With LDA, we obtain for the (010) surface plane of MgPb3S3Se (space group Cm, #8) (d_slab = 10.2 Å) an ionization potential (IP) of 4.9 eV.
Calculations on a neutral silicon vacancy in YAuSi (space group P6_3/mmc, #194) (24-atom host supercell, chemical potentials taken from the elemental phases) with r2SCAN+D3(BJ)-ATM+SOC (remark: doubtful: it includes the strain energy of another functional's geometry) yield a formation energy E_f of 2.2 eV.
With r2SCAN, we obtain for the (010) surface plane of TiIr2 (space group Cmmm, #65) (d_slab = 17.7 Å) an average nearest-neighbour interatomic distance of 2.668 Å, a film thickness measured between the outermost atomic centers of 15.75 Å and a shortest interatomic contact of 2.631 Å.
With mBEEF, we obtain for the (010) surface plane of In2TeMoO8 (space group Cmmm, #65) (d_slab = 6.9 Å) an ionization potential (IP) of 6.0 eV.
With TM, we obtain for Sr2IrN2 (space group I4/mmm) a density of electronic states g(E) within roughly 0.2 eV on either side of the Fermi level of 0.656 states/eV per atom.
With r2SCAN, we obtain for ordered Cs0.75Na0.25Pb (space group P2_1/m, #11) a computed maximum bandgap in the neighbourhood of the Fermi energy of 0.798 eV and a computed energy gap between occupied and unoccupied states of 0.798 eV.
With HSE06, we obtain for the (100) surface plane of Nb8In (space group I4/mmm, #139) (d_slab = 19.7 Å) (remark: doubtful: it includes the strain energy of another functional's geometry) a specific surface energy of 2.6 J/m2.
With r2SCAN+rVV10, we obtain for a neutral sulfur vacancy (site 5 of 7) in TiMo3S7Te (space group P3m1, #156) (cell size N_atoms = 36) a density of electronic states g(E) within roughly 0.4 eV on either side of the Fermi level of 0.248 states/eV per atom, a spin polarisation of the electronic states near the Fermi level of 25.67 %, a total magnetization of the cell of 1.912 Bohr magnetons and a max. atomic spin moment ms of 0.466 Bohr magnetons.
Calculations on a neutral Hf-on-Mo antisite in HfTiMoSi6 (space group P2) (36-atom cell) with BEEF-vdW yield a density of electronic states g(E) within roughly 0.4 eV on either side of the Fermi level of 0.296 states/eV per atom.
Calculations on Co7Ag3 (space group Amm2, #38) with PBEsol yield a density of electronic states g(E) within roughly 0.4 eV on either side of the Fermi level of 0.975 states/eV per atom, a spin polarisation of the electronic states near the Fermi level of -63.59 % and a max. atomic spin moment ms of 1.676 Bohr magnetons.
With r2SCAN, we obtain for the (110) surface plane of Hf3MnIr2 (space group P4/mmm, #123) (d_slab = 9.2 Å) a work function of 4.1 eV.
Calculations on the (110) surface plane of Sc6S5 (space group C2/m, #12) (d_slab = 5.2 Å) with r2SCAN+D3(BJ) yield a specific surface energy of 1.4 J/m2.